Crystal	Symmetry	System	Theory	Remark	Result
polar orthorhombic (Pca21) Hf0.5Zr0.5O2 with La on 6.25% of the cation sites and compensating vacancies on 1.56% of the O sites	-	(111) film at 0% biaxial strain, one quasi-random Hf15Zr15La2O63 cell, single domain, axis 1 the long one and 3 along the polarization as counted from fluorite	r2SCAN+rVV10	not checked against measurements	elastic constant C44 87 GPa; elastic constant C55 81 GPa; elastic constant C66 114 GPa
rutile SnO2	P42/mnm	vacancy of O next to a vacancy of Sn, charge -1, spin 1/2, about C1 symmetry, nucleus: Sn with 6 O at 1.93 to 2.13 Å, 2.09 Å from the atom with the most spin	r2SCAN on HSE06 geometries	-	net spin on the atom (in its Voronoi cell) -0.006 electrons
Ar + Rb system (two neutral atoms in free space)	-	energy: CM frame, scattering: classical, potential: repulsive part, state: lowest found	scalar-relativistic r2SCAN	not checked against measurements	momentum-transfer cross section (at 100 eV) 4.54 Å²; momentum-transfer cross section (at 300 eV) 2.54 Å²; momentum-transfer cross section (at 1000 eV) 1.19 Å²; momentum-transfer cross section (at 3000 eV) 0.570 Å²
clean tungsten (110) surface	-	phenylphosphonic acid adsorbed, cell footprint 1.13 nm², gas pressure set to 10 Pa	transition-state theory on r2SCAN+rVV10	-	log10 of the equilibrium fractional coverage by the intact molecule, ignoring reactions (250 °C) 0.0
clean ruthenium (0001) surface	-	reaction Ru(chd)(CO)3 → C9H7O3Ru* + H* (by C-H scission; Ru(chd)(CO)3 = tricarbonyl(1,3-cyclohexadiene)ruthenium) at a full inhibitor layer of acetylacetone (enol) (bound by Hacac → C5H7O2* + ½ H2; 2.5 per nm²), less one molecule per cell,, slab cell with a surface area of 1.57 nm²	r2SCAN+rVV10	-	reacting C-H distance at the transition state 1.46 Å; reacting H-Ru distance at the transition state 1.80 Å; reacting C-Ru distance at the transition state 2.21 Å
barium silicide	P6/mmm, No. 191	DFT-r2SCAN optimised crystal structure	r2SCAN + Boltzmann transport with a constant relaxation time	this method missed its lab check on Hall coefficients for a constant mean free path; the lattice has imaginary phonons at 295 K in one or more functionals; so anisotropic that a polycrystal's value can lie far from the mean	ordinary weak-field Hall coefficient at 295 K (negative if electron-like) (field along a) -0.980 ×10⁻¹⁰ m³/C; ordinary weak-field Hall coefficient at 295 K (negative if electron-like) (field along c) -0.884 ×10⁻¹⁰ m³/C; ordinary weak-field Hall coefficient at 295 K (negative if electron-like) (averaged over directions) -0.948 ×10⁻¹⁰ m³/C
rs-MgO	-	(001) film clamped to the lattice of VN, space group I4/mmm, pseudocubic axes a ≤ b, single domain at 0 K and fixed strain	DFT (LDA)	not checked against measurements; r2SCAN+rVV10 misses the rise in permittivity seen in real (Be,Mg)O films	permittivity between fields of ±1 MV/cm (normal to the film) 13.1; polarization induced by 1 MV/cm (normal to the film) 1.07 μC/cm²; energy density stored at 1 MV/cm (normal to the film) 0.54 J/cm³
amorphous In-Ga-Zn oxide (In:Ga:Zn = 1:1:4)	-	Zn atom (bonded to 4 O; to 5 O without the defect; 2.49 Å from the defect) at an O vacancy holding one H (charge +1; as H on metal; the missing O was bonded to 1 Ga and 3 Zn; nearest metals Ga at 1.7 Å, Zn at 1.9 Å, Zn at 2.5 Å, Zn at 2.6 Å and Zn at 3.2 Å)	LAK on r2SCAN geometries	such values missed their lab check; a learned potential made the glass; includes a lasting rearrangement of the glass	quadrupole coupling C_Q of ⁶⁷Zn 24.8 MHz
bromine atom bound to the bare rhodium(111) surface	-	adsorbate loading of 1.01 per nm²	vdW-DF2	the same calculation in r2SCAN+rVV10 missed its lab check	adsorption energy (negative if bound) -2.82 eV; adsorption energy (against half a free Br2 molecule) -1.77 eV
subsurface interstitial H under the Ni/Si-terminated NiSi(111) surface	-	axes b < a < c, the most weakly bound atom of an adsorbed layer of 10.4 H atoms/nm² (8 per cell), with the others left on the surface, most stable site up to 2.15 Å deep	rev-vdW-DF2	-	vibrational frequency of H in the fixed host (lowest of three modes) 675 cm⁻¹; vibrational frequency of H in the fixed host (middle of three modes) 905 cm⁻¹; vibrational frequency of H in the fixed host (highest of three modes) 1357 cm⁻¹
dissociative ionization of gaseous HC3N to NCC⁺ + CH + 2e⁻ by electron impact	-	parent molecule: cyanoacetylene	CCSD(T)//ωB97X-D3(BJ)	-	thermochemical threshold energy at 0 K 19.91 eV
Mg-doped tetragonal (P42/nmc) Hf0.5Zr0.5O2 with Mg on 3.12% of cation sites and compensating vacancies on 1.56% of O sites	-	in-plane cell vectors of the polar phase's (111) plane scaled by +1% biaxial strain, own orientation of lowest energy, one special quasi-random Zr16Hf15MgO63 cell	HSE06 on r2SCAN+rVV10 geometries	not checked against measurements; the tetragonal cell is distorted, and is tetragonal only on average	calculated band gap (counting any defect levels) 5.8 eV
gas-phase reaction ReCp(CO)2(NMe3) → ReCp(CO)(NMe3) + CO	-	-	ωB97M(2)//PBE0-D3(BJ)	not checked against measurements	bond dissociation enthalpy at 298 K 271.1 kJ/mol
zinc-blende SiGe	-	phosphorus incorporated on the germanium sublattice adjacent to a silicon monovacancy, an ordered alloy, charge -2, spin 1/2, about Cs symmetry, nucleus: Si with 4 Ge at 2.40 Å, 6.24 Å from the atom with the most spin, mean of 2 alike	hybrid DFT (HSE06)	-	net spin on the atom (in its Voronoi cell) 0.008 electrons; net s spin on the atom (in its PAW sphere) 0.001 electrons; net p spin on the atom (in its PAW sphere) 0.003 electrons
adlayer of NH on Si-terminated IrSi(011) (axes b < a < c)	-	lateral cell area: 1.57 nm²	optB88-vdW//rev-vdW-DF2	not checked against measurements; the surface itself rearranges	mean formation energy per adsorbate (10.2 per nm², against NH3(g) and H2(g)) 0.21 eV
gas-phase bond cleavage in SbFCl⁻ yielding SbCl + F⁻	-	-	ωB97M-V//ωB97X-D3(BJ)	not checked against measurements; a ground state's spin is unsure	dissociation energy at 0 K 2.67 eV
a free-standing (100) film of 6 cation layers cut from θ (C2/m) Al2O3	-	indexed on a 11.8 × 2.9 × 5.6 Å cell, 2×1 cell, with 2 × (O replaced by NH) on each face per 33 Å² cell	r2SCAN on r2SCAN+rVV10 geometries	not checked against measurements	surface energy (mean of both faces, relative to the crystal and free NH3 and H2O at 0 K) 1.9 J/m2; energy relative to the bulk α (corundum, R-3c) phase and free NH3 and H2O at 0 K 379.3 meV per cation; energy of the crystal that it was cut from relative to the bulk α (corundum, R-3c) phase 54.6 meV per cation; energy change from the bare film (per O replaced by NH, taking up NH3 and giving off H2O, negative if favorable) 1.138 eV
HF2⁻ attack on SiH(SiH3)2–Br (molecular model of silicon after a halogen etch) in water with rupture of the Si–Br bond	-	3 additional explicit water molecules, 1 M etchant, associative mechanism	LC-ωPBE-D3(BJ)/SMD//B3LYP-D4	this method missed its lab check; in ωB97M-V/SMD it lies below a neighboring minimum, so is no barrier from that side	Gibbs energy of the first transition state relative to the separated reactants (Si-F forms and H transfer, 25 °C) 24.3 kJ/mol
unsupported 5-cation-layer ZrO2 (111) slab cleaved from the cubic Fm-3m phase	-	at -3% biaxial strain, bare, held to its symmetry	r2SCAN+rVV10	not checked against measurements; keeps its phase only while its symmetry is held	mean bond length in cation layer 1 (counted from the surface, mean of both faces) 2.177 Å; mean bond length in cation layer 2 (counted from the surface, mean of both faces) 2.178 Å; mean bond length in cation layer 3 (counted from the surface, mean of both faces) 2.181 Å
O at a subsurface interstitial site of Si-terminated tetragonal WSi2(112)	-	O areal density 1.2 nm⁻², energetically preferred site between 2.15 and 4.3 Å deep	rev-vdW-DF2	-	height of O above the clean surface's top atoms -3.51 Å; distance from O to the nearest Si 1.81 Å; distance from O to the nearest W 2.03 Å; Bader charge of O -1.58 e
otherwise clean GaN(10-10)	-	reaction H* + H* → H2(g) (recombinative desorption) at two bonded surface atoms (Ga-H and N-H), 1.32 nm² cell	rev-vdW-DF2//r2SCAN+rVV10	r2SCAN+rVV10 missed its lab check on barriers	activation barrier 2.39 eV; reverse barrier (from the adsorbed products) 0.75 eV
the gas-phase dissociative ionization e⁻ + CF2=C=CF2 → C3F3⁺ + F + 2 e⁻	-	parent molecule: tetrafluoroallene	CCSD(T)//ωB97X-D3(BJ)	-	thermochemical threshold energy at 0 K 13.18 eV
Mg-doped tetragonal (P42/nmc) Hf0.5Zr0.5O2 with Mg on 6.25% of cation sites and compensating vacancies on 3.12% of O sites	-	fully relaxed Hf15Zr15Mg2O62 supercell, one special quasi-random structure	hybrid DFT (HSE06)	the same calculation in r2SCAN+rVV10 missed its lab check; the tetragonal cell is distorted, and is tetragonal only on average	mean static permittivity (at fixed strain) 30.0; lowest principal static permittivity (at fixed strain) 20.0; middle principal static permittivity (at fixed strain) 30.5; highest principal static permittivity (at fixed strain) 39.5
gaseous MoH2Cl3	-	name: trichlorodihydridomolybdenum	binary-encounter-Bethe (BEB) theory on Hartree-Fock orbitals with an ωB97M-V threshold	not checked against measurements; Hartree-Fock's electronic state may differ from DFT's	total electron-impact ionization cross section at 70 eV 14.0 Å²; total electron-impact ionization cross section at 100 eV 13.5 Å²; total electron-impact ionization cross section at 200 eV 10.7 Å²; total electron-impact ionization cross section at 500 eV 6.20 Å²; total electron-impact ionization cross section at 1000 eV 3.75 Å²
an isolated pair of neutral Mg and Mo atoms	-	lowest electronic state found, head-on collision, by centre-of-mass energy	scalar-relativistic CCSD(T)	not checked against measurements	distance of closest approach (at 1 eV) 2.208 Å; distance of closest approach (at 30 eV) 1.293 Å; distance of closest approach (at 100 eV) 0.993 Å; distance of closest approach (at 1000 eV) 0.501 Å; distance of closest approach (at 3000 eV) 0.3299 Å
c-elemental silicon	-	monovacancy adjacent to a hydrogen interstitial defect, total spin moment of 0 μB in the +1 charge state and 1 μB in the 0 charge state	HISS	such values missed their lab check	emission width at 0 K (hole capture at charge 0) 0.07 eV
calcium difluoride	Fm-3m, No. 225	sodium incorporated on the calcium sublattice, at the chemical-potential limit giving the lowest formation energy, Δμ(Na) = -4.82 eV, Δμ(Ca) = -10.54 eV (elemental references)	r2SCAN with HSE06 band edges	not checked against measurements	formation energy with Fermi level at valence band top (charge -1) 3.22 eV; formation energy with Fermi level in mid gap -1.50 eV
neutral complex [MoO2(C7H5O3)(OH)(H2O)] in water	-	octahedral, singlet, ligand bound by 1 carboxyl O and 1 phenolic O, protonated at carboxyl O; ligand, in any protonation state: salicylate	B3LYP-D4/C-PCM with 12 explicit outer waters	-	mean bond length from Mo to the ligand's phenolic O 1.967 Å; mean bond length from Mo to the ligand's carboxyl O 2.256 Å; mean bond length from Mo to oxo 1.711 Å; mean bond length from Mo to hydroxide 1.917 Å; mean bond length from Mo to water 2.332 Å; number of hydrogen bonds donated to the outer waters 4
glassy HfO2	-	one Kr atom, in the ring of 4 Hf and 4 O forming one cell's limiting constriction, whose centre lies 1.99 Å from the nearest atom of the undistorted network, shortest contact 2.47 Å for Kr···O	r2SCAN on r2SCAN+rVV10 geometries	not checked against measurements; a learned potential made the glass; bonds of the glass change; a lower path may be missing	barrier to permeation (highest point of the easiest path through the glass, relative to the free gas) 6.33 eV; barrier to diffusion (highest point of the easiest path through the glass, relative to the lowest site) 3.85 eV
LiIrB	Fddd, No. 70	r2SCAN-optimized geometry with lattice parameters a < b < c	hybrid DFT (HSE06)	-	ballistic conductance per area (across the (001) plane) 0.0775 ×10¹⁵ S/m²; ballistic conductance per area (across the (100) plane) 0.110 ×10¹⁵ S/m²; ballistic conductance per area (across the (010) plane) 0.133 ×10¹⁵ S/m²; ballistic conductance per area (across the (110) plane) 0.123 ×10¹⁵ S/m²; ballistic conductance per area (across the (101) plane) 0.112 ×10¹⁵ S/m²; ballistic conductance per area (across the (011) plane) 0.120 ×10¹⁵ S/m²
reaction Pt(CO)2(PF3)(g) + e⁻ → Pt(CO)2⁻(g) + PF3(g)	-	-	r2SCAN-D4//ωB97X-D3(BJ)	not checked against measurements	thermochemical threshold energy at 0 K 0.02 eV
fluorine incorporated in place of oxygen in an amorphous In-Ga-O network (In-to-Ga ratio of 1 to 5)	-	O site, originally CN = 3 with r(O–Ga) = 1.80, 1.85, 1.95 Å, E_C − E_F = 0, w.r.t. ½F2 and ½O2	HISS	a learned potential made the glass; not checked against measurements; one site in one model	formation energy (charge +1) 0.47 eV; formation energy (charge -1) 0.11 eV